Calculated properties

Within PET-OMAD-S+D3(BJ) (machine-learned potential), a (11-20)-oriented AlBN<sub>2</sub> surface in P3m1, trigonal (thickness t = 8.6 Å) is found to have a surface energy per unit area of 1.4 J m⁻².

Within GGA-PBEsol, a (110)-oriented Pt2Mo-type VNi<sub>2</sub> surface (thickness t = 10.2 Å) is found to have a surface energy per unit area of 2.6 J m⁻².